Compound, Symmetry, Theory, Theoretical E_g [eV]
Ag6AsPO8, P23, PW91, 0.00